DFT results

- GeSiN2O (P21, monoclinic): r2SCAN meta-GGA (remark: doubtful: it includes the strain energy of another functional's geometry) formation energy -1.26 eV per atom
- cubic La2O3 (Ia-3): r²SCAN+D3(BJ) formation energy -3.71 eV per atom [measured: La2O3 (A-type hexagonal, P-3m1): formation enthalpy = -1793.7 kJ/mol]